DFT results

At the HSE06 level, ZnNiGe2O6 (C2/c) shows an energy of formation of -1.6 eV/atom.
At the HSE06 level, CdInON (Pca2<sub>1</sub>, No. 29) shows a calculated band gap of 0.7 eV.
According to LDA, the dilute limit of Al doping in Ti<sub>6</sub>C<sub>5</sub> (C2/m, No. 12) has a heat of solution of Al on Ti's site of 1.54 eV, a heat of solution of Al on Ti's site at saturation of 1.94 eV and a change of volume by one atom of Al on Ti's site of -0.4 Å³.
At the HSE06 level, olivine-type beryllium aluminium oxide shows a calculated least direct gap of 8.38 eV. As measured, BeAl2O4 (Pnma) has a band gap of 9.0 eV (approximate value).
At the r²SCAN level, LaPd<sub>2</sub>Ga<sub>3</sub> (P6/mmm, No. 191) shows a density of 8.47 g/cm³, an energy above competing phases of 20 meV/atom, a cohesive energy of 4.24 eV/atom and a states at Fermi level of 0.38 per eV per atom.
At the r²SCAN level, a neutral missing C atom (VC) in Hf<sub>2</sub>NbC<sub>3</sub> (P-3m1, No. 164) (C-rich) shows a defect formation energy of 0.0 eV.
At the r²SCAN+U level, NiAl<sub>8</sub>W<sub>7</sub>O<sub>32</sub> (C2, No. 5) shows a volume of 10 Å³/atom.
At the r²SCAN level, LaCo<sub>3</sub>Si<sub>2</sub> (Imma, No. 74) shows an energy of formation of -0.5 eV/atom.
According to r²SCAN+rVV10, the (01-15) surface of GaAlAsP (R3m) (remark: may be polar) has a surface energy of 1.2 J/m2.
According to r²SCAN+rVV10, the (21-30) hcp hafnium metal surface has a work function of 3.5 eV. Measurements on Hf (P63/mmc) find a work function of 3.9 eV (commercially pure, 0.2-3% Zr).
According to r²SCAN, Ta<sub>4</sub>Nb<sub>2</sub>W<sub>3</sub> (I4/mmm, No. 139) has a shear modulus of 53 GPa and a Young's modulus of 148 GPa.
According to r²SCAN+rVV10, InIrO<sub>4</sub> (P2<sub>1</sub>/c, No. 14) has a calculated band gap of 0.0 eV.
At the G₀W₀@r²SCAN (with r²SCAN's spin-orbit coupling added) level, orthorhombic tin(II) tungstate shows a calculated least direct gap by G0W0 with spin-orbit coupling of 2.54 eV and a calculated excess of the least direct gap over the band gap by G0W0 with spin-orbit coupling of 0.02 eV.
According to r²SCAN, Mg<sub>3</sub>Rh<sub>3</sub>Sn (R-3m, No. 166) has a bulk modulus of 120 GPa.
According to r²SCAN, the (001) CaZn<sub>2</sub>Ga surface (Amm2, No. 38) (remark: on the second side of (001), next to Ca and Zn) has a barrier to splitting adsorbed N2 in r2SCAN of 1.20 eV, a barrier to splitting gaseous N2 in r2SCAN of 0.91 eV, an energy of N2's fragments side by side in r2SCAN of 0.39 eV and a transition-state energy for splitting N2 in r2SCAN of 0.91 eV.
According to DD-r²SCANH with spin-orbit coupling, CaGeN2 (I-42d) has a calculated band gap of 4.6 eV.
According to r²SCAN+rVV10, Ti<sub>5</sub>Te<sub>4</sub> (I4/m, No. 87) has a net moment of 0.0 μB/atom.
According to r²SCAN, the (110) surface of LuB12 (Fm-3m) has a work function of 3.7 eV. Measurements on LuB12 (phase not stated) find a work function of 4.3 eV (compact sample, effective value at 1900 K, thermionic emission).
At the r²SCAN level, a neutral Se vacancy in BiCu3Se4 (I-42m) shows a change of the net moment by a vacancy of 0.00 μB.
At the r²SCAN level, YIrGa<sub>3</sub> (Pnma, No. 62) shows a net moment of 0.0 μB/atom.
According to r²SCAN, La4ZrN4 (R-3m) has a net moment of 0.0 μB/atom.
According to HSE06, CuMg2GaS4 (I-42m) has an energy of formation of -1.1 eV/atom.
According to DD-RSH-CAM, HgGa<sub>4</sub>Sb<sub>4</sub>Te (R3m, No. 160) has a calculated band gap by DD-RSH-CAM of 0.69 eV.
At the PBEsol level, the (10-12) surface of TiS (P63/mmc) shows a surface energy of 1.4 J/m2.
According to r²SCAN+rVV10, the (11-1) Ag<sub>2</sub>InTe<sub>3</sub> surface (Cc, No. 9) has a surface energy of 0.4 J/m2.
According to r²SCAN, Bi<sub>8</sub>TaSb<sub>7</sub>O<sub>32</sub> (P-1, No. 2) has an energy of formation of -1.6 eV/atom.
At the HSE06 level, ZrP<sub>2</sub>Se<sub>6</sub> (R3, No. 146) shows a calculated band gap of 2.3 eV.
At the r²SCAN level, the (0001) HoZnIn surface (P6<sub>3</sub>/mmc, No. 194) shows a surface energy of 1.2 J/m2.
According to r²SCAN, Pt2Mo-type MoNi<sub>2</sub> (Immm, No. 71) has a mean energy of a set of vacancies of 2.05 eV.
According to the study of a defect (r²SCAN, against HSE06's band edges), a Co interstitial defect (Co<sub>i</sub>) in SrMg<sub>2</sub>O<sub>3</sub> (Immm, No. 71) has a defect's formation energy in mid-gap, under the growth that favours it of 3.24 eV and a mid-gap cost of interstitial Co from its element of 3.24 eV.
At the r²SCAN level, a neutral missing Co atom (VCo) in Co<sub>3</sub>Ni<sub>2</sub> (R-3m, No. 166) (Co-rich) shows a defect formation energy of 1.7 eV.
At the HSE06 level, CaGeF<sub>6</sub> (R-3, No. 148) shows a calculated band gap of 9.0 eV.